r2SCAN+rVV10 gives the reaction F* + BuSH → SBu* + HF (BuSH = butanethiol) on fluorine-functionalized amorphous HfO2 at a coverage of 6.7 F/nm² (surface cell area 1.19 nm²) (remark: one patch of a glass that a learned potential made; the slab has a lower form) a d_TS(H–F) of the bond formed in the reaction of 0.94 Å, a d_TS(S–Hf) of the bond formed in the reaction of 2.88 Å, a d_TS(H–S) of the bond cleaved in the reaction of 2.56 Å, a d_TS(F–Hf) of the bond cleaved in the reaction of 2.32 Å, a minimum possible magnitude of the transition state's imaginary frequency of 244 cm^-1 and a ΔZPE‡ relative to the separated reactants of 0.08 eV.
r2SCAN+rVV10 predicts that the reaction O-H* + WF6 → O-WF5* + HF on O-covered TiN(111) (1 ML O in the sites the next N layer would occupy), 1/3 of the O carrying H (surface cell area 0.93 nm²) has a d_TS(H–F) of the bond formed in the reaction of 0.95 Å, a d_TS(W–O) of the bond formed in the reaction of 2.10 Å, a d_TS(O–H) of the bond cleaved in the reaction of 1.64 Å, a d_TS(W–F) of the bond cleaved in the reaction of 2.77 Å, a minimum possible magnitude of the transition state's imaginary frequency of 78 cm^-1 and a ΔZPE‡ relative to the separated reactants of -0.04 eV.
r2SCAN+rVV10 predicts that the reaction O-H* + MoOF4 → O-MoOF3* + HF on hydroxylated monoclinic ZrO2(-111), with 4.5 bridging OH per nm² (1.33 nm² cell) has a d_TS(H–F) of the bond formed in the reaction of 1.03 Å, a d_TS(Mo–O) of the bond formed in the reaction of 1.91 Å, a d_TS(O–H) of the bond cleaved in the reaction of 1.38 Å, a d_TS(Mo–F) of the bond cleaved in the reaction of 2.27 Å, a minimum possible magnitude of the transition state's imaginary frequency of 228 cm^-1 and a ΔZPE‡ relative to the separated reactants of -0.04 eV.
r2SCAN+rVV10 predicts that the reaction O-H* + MoOF4 → O-MoOF3* + HF on a-WO3 with 4.1 OH/nm² (W native oxide model) (surface cell area 1.46 nm²) (remark: an unconfirmed saddle; one patch of a glass that a learned potential made) has a d_TS(H–F) of the bond formed in the reaction of 1.16 Å, a d_TS(Mo–O) of the bond formed in the reaction of 1.98 Å, a d_TS(O–H) of the bond cleaved in the reaction of 1.17 Å, a d_TS(Mo–F) of the bond cleaved in the reaction of 2.14 Å and a minimum possible magnitude of the transition state's imaginary frequency of 134 cm^-1.
r2SCAN+rVV10 predicts that the reaction MoOF3* + H2 → MoHOF2* + HF on methylated a-SiO2 (SiOCH model, 2.8 Si-CH3/nm², 1.4 OH/nm²) after the reaction O-H* + MoOF4 → O-MoOF3* + HF (surface cell area 1.45 nm²) (remark: one patch of a glass that a learned potential made; the reference surface relaxed to a lower form; the slab may have a lower form) has a d_TS(H–F) of the bond formed in the reaction of 1.26 Å, a d_TS(Mo–H) of the bond formed in the reaction of 1.93 Å, an interatomic H–H distance at the TS for a bond that breaks of 0.95 Å, a d_TS(Mo–F) of the bond cleaved in the reaction of 2.19 Å, a minimum possible magnitude of the transition state's imaginary frequency of 884 cm^-1 and a ΔZPE‡ relative to the separated reactants of 0.12 eV.
r2SCAN+rVV10 gives the reaction O-H* + WF6 → O-WF5* + HF on a-Al2O3 with a surface OH coverage of 7.2 per nm² (surface cell area 1.11 nm²) (remark: one patch of a glass that a learned potential made; other bonds change too; the slab has a lower form) a d_TS(H–F) of the bond formed in the reaction of 1.01 Å, a d_TS(W–O) of the bond formed in the reaction of 1.85 Å, a d_TS(O–H) of the bond cleaved in the reaction of 1.41 Å, a d_TS(W–F) of the bond cleaved in the reaction of 2.74 Å, a minimum possible magnitude of the transition state's imaginary frequency of 99 cm^-1 and a ΔZPE‡ relative to the separated reactants of 0.04 eV.
r2SCAN+rVV10 gives the reaction O-H* + O-WF5* → (O)2WF4* + HF (later ligand exchange; following O-H* + WF6 → O-WF5* + HF; the grafted W is bonded to one O and one OH of the surface) on OH-terminated amorphous InGaZnO4 (6.9 OH/nm²) (1.16 nm² supercell) (remark: one patch of a glass that a learned potential made) a transition-state interatomic distance of the H–F bond made in the reaction of 1.05 Å, a TS bond length of the O–H bond that is cleaved of 1.35 Å, a TS bond length of the W–F bond that is cleaved of 2.37 Å and a lower bound on the imaginary mode frequency at the first-order saddle point of 282 cm^-1.
r2SCAN+rVV10 gives the reaction O-H* + MoF6 → O-MoF5* + HF on a-Ta2O5 with a surface OH coverage of 4.7 per nm² (surface cell area 1.27 nm²) (remark: one patch of a glass that a learned potential made; other bonds change too; the slab has a lower form) a d_TS(H–F) of the bond formed in the reaction of 1.01 Å, a d_TS(Mo–O) of the bond formed in the reaction of 1.77 Å, a d_TS(O–H) of the bond cleaved in the reaction of 1.41 Å, a d_TS(Mo–F) of the bond cleaved in the reaction of 2.49 Å, a minimum possible magnitude of the transition state's imaginary frequency of 39 cm^-1 and a ΔZPE‡ relative to the separated reactants of 0.04 eV.